{"compound": "Si(100)-2×1 fully covered by Br-Si-Si-Br dimers", "system": "one impact of a neutral 25 eV Xe atom, perpendicular incidence, target point 0.1 Å from the highest Si, line 0.77 Å from Br lying 2.1 Å above the top and 0.10 Å from Si lying at the top, substrate at 0 K, depth zero at the host's highest atom and negative above it", "method": "r²SCAN molecular dynamics", "remark": "one trajectory, not a mean", "projectile kinetic energy at 1.3 fs [eV]": 25.02, "projectile kinetic energy at 11.6 fs [eV]": 24.99, "projectile kinetic energy at 22.3 fs [eV]": 24.55, "projectile kinetic energy at 33.3 fs [eV]": 21.82, "projectile kinetic energy at 45.8 fs [eV]": 12.05, "projectile kinetic energy at 48.8 fs [eV]": 9.59}